Computed values

With r2SCAN+rVV10, we obtain for SiMe3(OEt) adsorbed on amorphous SiO2 with 4.1 F per nm² (0.69 intact molecules per nm²) (remark: not checked against measurements; one small patch, and a learned potential made the glass; the surface is metastable, as it has a lower form) an adsorbate binding energy Eb (more negative = stronger binding) of -0.65 eV. Calculations on vacancy-compensated Co-doped HfO₂ (monoclinic, P21/c) with 6.25% Co on cation sites and 3.12% vacancies on O sites (cell and ions relaxed to zero stress, single Hf₃₀Co₂O₆₂ SQS cell) with r2SCAN+rVV10 yield a monoclinic angle β of 99.6 deg, a unit-cell volume per cation site of 34.17 Å^3 and a net spin magnetization per simulation cell (FM initial moments) of 6 Bohr magnetons.